When migration of the Ca interstitial in cubic boron monoarsenide (F-43m, cubic) (path: the lowest for long-range travel, charge +2) is calculated with HSE06 hybrid DFT (remark: not checked against measurements), the lowest principal value of the saddle's elastic dipole less the ground state's orientation average (positive if it expands the crystal) is -16.9 eV, the middle principal value of the saddle's elastic dipole less the ground state's orientation average (positive if it expands the crystal) is 12.5 eV and the highest principal value of the saddle's elastic dipole less the ground state's orientation average (positive if it expands the crystal) is 12.5 eV.

We ran r2SCAN ΔSCF on the F-Na pair (F_O–Na_Mg) in rock-salt magnesia (charge 0, atom: O with 5 Mg at 2.00 to 2.09 Å and 1 Na at 2.19 Å, 2.2 Å from the defect) (remark: such values missed their lab check) and found that its core-level O 1s binding-energy shift (relative to the perfect crystal) is -0.47 eV, its initial-state part of the O 1s shift (relative to the perfect crystal) is -0.52 eV and its final-state (screening) part of the O 1s shift (relative to the perfect crystal) is 0.05 eV.

We ran harmonic transition-state theory on RPBE//rev-vdW-DF2 on MoO2Br2* → MoOBr2* + O* on Mo(321) precovered with 5.4 Si/nm² (supercell area of 1.11 nm²) (remark: it may split as it lands; may be too fast, as any rise to the separated fragments isn't counted) and found that its log10 of the forward rate constant in s⁻¹ (200 °C) is 8.7, its log10 of the forward rate constant in s⁻¹ (300 °C) is 9.4 and its log10 of the forward rate constant in s⁻¹ (400 °C) is 9.9.

We ran PBEsol on r2SCAN geometries on vacancy-assisted Rh migration in RuAl (ruthenium monoaluminide) (Pm-3m, cubic) (Al-site substitutional–vacancy pair, vacancy also on the Al site) (remark: not checked against measurements; a lower, disordered structure isn't counted; an upper bound; activation energies built on it missed their lab check) and found that its migration barrier (in all three dimensions) is 3.89 eV and its top of the highest hop in which the guest moves (above the lowest guest-vacancy pair) is 1.77 eV.

We ran rev-vdW-DF2 on the band of the antisymmetric deformation of SiH3 bonded to Si (4 modes per cell) at the reacting site after the step Si2H6(g) → SiH3* + SiH3* (at two neighbouring top atoms (bare Si and bare Si)) on Si(111) with adsorbed H covering the rest of the surface (1.2 nm² surface cell) (remark: not checked against measurements; the product may have lower forms) and found that its infrared intensity (per cell, field normal to the surface) is 0.2 km/mol.

When a bilayer of BiTeI (Te-Bi-I from the bottom) in AbC AbC stacking (stacking listed bottom to top, anions in uppercase) is calculated with rev-vdW-DF2 (remark: not checked against measurements; sensitive to the choice of valence shells), the interlayer spacing between the facing atomic planes is 3.161 Å.

We ran PBEsol on rescaled r2SCAN geometries on an unsupported (100) film with a thickness of 1.1 nm, made of CuAl2 (copper dialuminide) (I4/mcm, tetragonal) (11-layer slab, Al-terminated on both sides, outermost Al–Al interlayer spacing 1.09 Å before relaxation, ordered O adlayer on the top surface at 3.5 atoms/nm², transport along [010] at 300 K) (remark: not checked against measurements; partly reconstructed from the ideal cut) and found that its ballistic conductance per width (Fermi level shifted by -0.2 eV) is 7.62 G₀/nm, its ballistic conductance per width (Fermi level shifted by -0.1 eV) is 7.20 G₀/nm, its ballistic conductance per width (Fermi level shifted by +0.1 eV) is 7.32 G₀/nm and its ballistic conductance per width (Fermi level shifted by +0.2 eV) is 7.75 G₀/nm.

When the etch step F2(g) → F (on a further Si and a further Ge) + F (on the site's own Ge), with the surface's Si-Ge parted (the first reaction of F2 near the Ge-Ge back bond of (*Ge)GeF3; once the site has reacted with 2 F2) on Si0.5Ge0.5(100)-(2×1), with one F on each dimer atom (1.22 nm² cell) is calculated with r2SCAN+rVV10 (remark: this method missed its lab check on barriers; a lower path may exist; another bond may react more easily; one random arrangement of the alloy; the saddle may be that of another motion), the activation barrier (from the adsorbed state) is 0.02 eV, the transition-state energy (relative to the separated reactants) is -0.14 eV, the reverse barrier is 6.01 eV and the overall barrier (largest rise from any state to a later one) is 0.02 eV.

When an H atom (of a hydroxyl; nearest O at 0.985 and 1.80 Å; its O has Ga at 1.93 Å (which has 4 O), Zn at 1.98 Å (4 O), In at 2.43 Å (6 O)) at an O vacancy holding two H (charge +2; as one H on metal and a hydroxyl; the missing O was bonded to 2 Ga and 1 Zn; nearest metals Ga at 1.6 Å, Zn at 2.7 Å, Ga at 2.8 Å, Ga at 2.8 Å and Ga at 3.1 Å) in amorphous indium gallium zinc oxide with an atomic ratio of In:Ga:Zn = 1:2:1 is calculated with LAK on r2SCAN geometries (remark: such values missed their lab check, which had only other elements; a learned potential made the glass), the quadrupole coupling C_Q of ²H is 0.233 MHz and the field-gradient asymmetry η is 0.03.

We ran LAK on r2SCAN geometries on an O atom (neighbours In at 2.08 Å (which has 5 O), In at 2.13 Å (5 O), In at 2.15 Å (6 O), In at 2.46 Å (6 O); 3.92 Å from the defect) at interstitial H (charge -1; as H on metal; nearest metals In at 2.1 Å, In at 2.2 Å, In at 2.4 Å, In at 2.5 Å and In at 3.2 Å) in In2O3 (amorphous) (remark: such values missed their lab check; a learned potential made the glass; usually not the lowest form at this charge; includes a lasting rearrangement of the glass) and found that its quadrupole coupling C_Q of ¹⁷O is 2.90 MHz and its field-gradient asymmetry η is 0.58.

We ran RPBE on r2SCAN geometries on vacancy-assisted Ag migration in Mo3Si (trimolybdenum silicide) (Pm-3n, cubic) (Mo-site substitutional–vacancy pair, vacancy also on the Mo site) (remark: not checked against measurements; an upper bound; activation energies built on it missed their lab check) and found that its migration barrier (along [010]) is 3.16 eV, its upper bound on the migration barrier (in all three dimensions) is 3.46 eV and its top of the highest hop in which the guest moves (above the lowest guest-vacancy pair) is 1.75 eV.

When a single Mn atom adsorbed on Cu(110) at a biaxial strain of −1.5% is calculated with transition-state theory on RPBE with r2SCAN+rVV10's prefactor (remark: not checked against measurements), the rate per path of hopping in the second easiest direction (25 °C) is 0.00028 s⁻¹, the rate per path of hopping in the second easiest direction (100 °C) is 0.48 s⁻¹, the rate per path of hopping in the second easiest direction (250 °C) is 2400 s⁻¹ and the rate per path of hopping in the second easiest direction (400 °C) is 270000 s⁻¹.

When an O atom (bonded to 1 In, 1 Ga and 1 Zn; 3.24 Å from the defect) at an O vacancy (charge 0; the missing O was bonded to 1 In, 1 Ga and 2 Zn; nearest metals In at 1.7 Å, Zn at 1.9 Å, Zn at 2.2 Å, Ga at 2.6 Å and In at 3.6 Å) in amorphous indium gallium zinc oxide with an atomic ratio of In:Ga:Zn = 3:2:1 is calculated with r2SCAN meta-GGA (remark: not checked against measurements; a learned potential made the glass; includes a lasting rearrangement of the glass; with the core hole its sign may differ), the initial-state O 1s binding-energy shift (relative to its element's mean in the defect-free film) is -0.18 eV and the initial-state O 1s binding-energy shift (relative to the same atom without the defect) is 0.02 eV.

When BP:C (F-43m, [C] = 1.3×10²¹ cm⁻³, 3.12% of the B sublattice) (periodic dopants in the neutral charge state, lattice vectors of the r2SCAN-relaxed undoped host, spin-orbit effects omitted) is calculated with r2SCAN meta-GGA (remark: not checked against measurements), the number of free electrons per dopant is 1.

When the transition state of the gas-phase ligand exchange Ni(CH3)Cl + Al(CH3)3 → Ni(CH3)2 + Al(CH3)2Cl (triplet path, step 2 of 2) is calculated with ωB97X-D3(BJ), the Ni-Cl distance (bond that the reaction breaks) is 4.05 Å, the Ni-Cl Mayer bond order (bond that the reaction breaks) is 0.00, the Al-C distance (bond that the reaction breaks) is 2.50 Å, the Al-C Mayer bond order (bond that the reaction breaks) is 0.30, the Ni-C distance (bond that the reaction forms) is 1.97 Å and the Ni-C Mayer bond order (bond that the reaction forms) is 0.91.

We ran r2SCAN meta-GGA on SiC (carborundum) (F-43m, cubic) (stretched along [100] with all other stress components relaxed to a constant 2 GPa hydrostatic tension, stress and strain in excess of their hydrostatic values) and found that its transverse strain (along [010], at 15% tensile strain) is -2.0 %, its transverse strain (along [010], at 17.5% tensile strain) is -2.1 %, its transverse strain (along [010], at 20% tensile strain) is -2.1 %, its transverse strain (along [010], at 22.5% tensile strain) is -2.0 %, its transverse strain (along [010], at 25% tensile strain) is -1.8 % and its transverse strain (along [010], at 27.5% tensile strain) is -1.5 %.

We ran RPBE//rev-vdW-DF2 on CHCHCHCHCCH* dissociation to CHCHCCHCCH* + H* at the (100) surface of iridium and found that its activation barrier from the adsorbed reactant is 0.75 eV.

We ran DD-RSH-CAM on a Re atom occupying a Ta lattice site in ferroelectric lithium metatantalate (remark: this charge state isn't settled) and found that its distance from the Re atom to its nearest neighbour, O (charge -1) is 1.99 Å, its displacement of the Re atom from the lattice site (charge -1) is 0.09 Å, its distance from the Re atom to its nearest neighbour, O (charge -2) is 2.01 Å, its displacement of the Re atom from the lattice site (charge -2) is 0.11 Å, its distance from the Re atom to its nearest neighbour, O (charge -4) is 2.00 Å and its displacement of the Re atom from the lattice site (charge -4) is 0.12 Å.

We ran HSE06 hybrid DFT on a Si vacancy near the interface of HfO2 on Si(001) (1.6 Å into the Si from interface 2, the lower (001) face of Si against HfO2, at a site bonded to 4 Si) (remark: one site in one model; one charge is only metastable; a nearby site is lower; a lower state of another sort isn't counted; the defect moves or rebonds away from this site; includes a wider rearrangement of the stack; not converged with the cell's size; this method missed its lab check; includes rebonding) and found that its mass-weighted displacement ΔQ between the charge states (+1/0) is 39.0 amu^½ Å.

When the etch step (*CH2)(*O)2SiF + H(g) → (*CH2)(*O)SiF• + *OH (H• breaking the Si-O back bond, from the O side; CH2 in place of one of the site's O neighbours) on OH-terminated SiO2(101) (α-cristobalite, single silanols, 4.9 OH nm⁻²) (cell area 1.63 nm²) is calculated with r2SCAN+rVV10 (remark: not checked against measurements), the reaction energy (from the separated reactants to the product) is 1.14 eV.

We ran r2SCAN meta-GGA on vacancy-assisted Ta migration in Ni2Al3 (P-3m1, trigonal) (Ni-site substitutional–vacancy pair, vacancy also on the Ni site) and found that its Bader charge of Ta (in the lowest state) is -0.64 e, its magnetic moment of Ta (in the lowest state) is 0 μB, its relaxation volume (in the lowest state) is 7.7 Å³, its shortest Ta-Al distance (in the lowest state) is 2.60 Å and its shortest Ta-Ni distance (in the lowest state) is 2.77 Å.

We ran r2SCAN meta-GGA on vacancy-assisted Cr migration in Ti2N (dititanium nitride) (P4_2/mnm, tetragonal) (Ti-substitutional, in a pair with V_Ti, rich limits at Δμ_i = 0 or zero vacancy formation energy, whichever is reached first, without other compounds) (remark: this method missed its lab check; diffusion in real samples may be far faster) and found that its activation energy of diffusion with equilibrium vacancies (Ti-rich) is 5.94 eV and its activation energy of diffusion with equilibrium vacancies (N-rich) is 3.74 eV.

When an F atom (bonded to C; one of 2 alike) of intact adsorbed CHF3 on uncovered, distorted (100) face of TaN in its cubic phase (coverage 0.65 × 10¹⁴ cm⁻²) is calculated with RPBE ΔSCF on r2SCAN+rVV10 geometries (remark: its lab check passed, but had no case like this; the thin slab distorts; the surface is metastable, as it has a lower form; the slab is probably too thin, so it may be 0.4 eV off; the hole is probably overscreened in this small cell), the core-level F 1s binding energy (from the Fermi level, calibrated to one measured line) is 689.74 eV.

We ran r2SCAN meta-GGA on a Ga atom (bonded to 4 O; 3.84 Å from the defect) at an O vacancy holding one H (charge +1; as H on metal; the missing O was bonded to 1 In and 2 Ga; nearest metals Ga at 1.8 Å, In at 2.3 Å, Ga at 3.0 Å, Ga at 3.6 Å and Ga at 3.7 Å) in non-crystalline In-Ga oxide of metal composition In:Ga = 1:5 (remark: such values missed their lab check; a learned potential made the glass; includes a lasting rearrangement of the glass; the sign means little, as η is near 1) and found that its quadrupole coupling C_Q of ⁷¹Ga is -19.4 MHz and its field-gradient asymmetry η is 0.90.

We ran r2SCAN meta-GGA on an O atom (bonded to 1 Ga and 3 Zn; 2.89 Å from the defect) at interstitial H (charge -1; as a hydroxyl; nearest metals Zn at 2.5 Å, Zn at 2.7 Å, Zn at 2.8 Å, Zn at 2.8 Å and Ga at 3.0 Å) in amorphous indium gallium zinc oxide with an atomic ratio of In:Ga:Zn = 1:1:4 (remark: not checked against measurements; a learned potential made the glass; metals trap two of the electrons, and in HSE06 such forms are almost never as stable as charge +1; without the cell's charged background, about 0.2 eV higher per unit of positive charge; with the core hole its sign may differ) and found that its initial-state O 1s binding-energy shift (relative to its element's mean in the defect-free film) is 0.13 eV and its initial-state O 1s binding-energy shift (relative to the same atom without the defect) is -0.01 eV.

When migration of the N interstitial in theta-aluminium oxide (C2/m, monoclinic) (path: the lowest for long-range travel along one line, charge -3) is calculated with DFT (PBEsol) (remark: a rival form or path lies close; not checked against measurements), the lowest principal value of the saddle's elastic dipole less the ground state's orientation average (positive if it expands the crystal) is -10.4 eV, the middle principal value of the saddle's elastic dipole less the ground state's orientation average (positive if it expands the crystal) is -1.8 eV and the highest principal value of the saddle's elastic dipole less the ground state's orientation average (positive if it expands the crystal) is 4.2 eV.

We ran HSE06 band edges on the r2SCAN+rVV10 line-up on a polar o-phase (Pca21) Hf0.5Zr0.5O2 (111) layer between two grounded Pt (111) contacts (6 cation planes thick, ordered alloy, fcc Pt strained to fit the film, abrupt single-domain model, polarization counted from cubic fluorite, with Si in place of all the outermost cations at its top interface, polarized toward the top interface) (remark: this method missed its lab check; an electrode reconstructed; rough, as the potential in the film isn't linear) and found that its electron barrier (interface that the polarization points away from) is 2.64 eV, its electron barrier (interface that the polarization points toward) is 2.25 eV, its hole barrier (interface that the polarization points away from) is 3.05 eV and its hole barrier (interface that the polarization points toward) is 3.44 eV.

We ran PBEsol on HSE06 geometries on Si on Hf's site next to interstitial H in HfSiO4 (I41/amd) (charge 0, spin 1/2, about C1 symmetry, nucleus: O with 2 Si at 1.66 to 1.70 Å and 1 Hf at 2.35 Å, 1.7 Å from the atom with the most spin) (remark: this charge is never the stable one) and found that its isotropic ¹⁷O hyperfine coupling a is -63.9 MHz, its axial ¹⁷O hyperfine coupling b (A∥ = a + 2b) is -7.53 MHz, its quadrupole coupling eQVzz/h of ¹⁷O is -4.62 MHz and its net spin on the atom (in its Voronoi cell) is 0.049 electrons.

We ran PBEsol ΔSCF on HSE06 geometries on an O atom (bonded to 1 C at 1.45 Å and 1 Si at 1.64 Å with an angle of 124°; 3.1 Å from the defect's centre; 1.1 Å into the amorphous SiO2 from the interface) at interstitial H (charge 0; spin moment 1 μB; 0.1 Å into the 4H-SiC from the interface) in a stack of SiO2/4H-SiC(1-100) (remark: atoms' shifts narrowly missed their lab check; one small model of the interface; the mean of any spin-split line) and found that its core-level O 1s binding-energy shift (relative to the same atom without the defect) is 0.10 eV.

When vanadium (V, which isn't a vacancy) on La's site in hexagonal La2O3 (P-3m1) (charge 0, spin 1, about C3v symmetry, nucleus: La with 7 O at 2.34 to 2.73 Å, 3.39 Å from the atom with the most spin, mean of 3 alike) is calculated with PBEsol on HSE06 geometries (remark: hardly checked against measurements for such a metal; the isotropic part lacks core polarization), the isotropic ¹³⁹La hyperfine coupling a is 16.2 MHz and the axial ¹³⁹La hyperfine coupling b (A∥ = a + 2b) is 0.43 MHz.

We ran r2SCAN meta-GGA on diffusion of the pair of substitutional P and a vacancy on Si sites along the (131) twin boundary in C54 TiSi2 (axes ordered a < b < c) (remark: not checked against measurements) and found that its segregation energy from the same defect in bulk TiSi2 (negative if bound) is -1.41 eV.

When the reaction N-Zr(C5H5)(NMe2)2* + NH3 + NH3 → N-Zr(C5H5)(NH2)(NMe2)* + HNMe2 + NH3 (co-reactant's ligand exchange; following N-H* + ZrCp(NMe2)3 → N-Zr(C5H5)(NMe2)2* + HNMe2; the grafted Zr is bonded to one NH of the surface) on β-Si3N4(0001) surface with 6.0 NH2/nm² and 6.0 NH/nm² (cell area 1.50 nm²) is calculated with HSE06-D3(BJ)//r2SCAN+rVV10 with a ωB97M-V cluster correction (remark: r2SCAN+rVV10 missed its lab check on barriers), the activation barrier (from the adsorbed state) is 0.89 eV, the transition-state energy (relative to the separated reactants) is 0.22 eV, the reverse barrier (from the adsorbed products) is 0.61 eV and the overall barrier (largest rise from any state to a later one, desorption included) is 0.89 eV.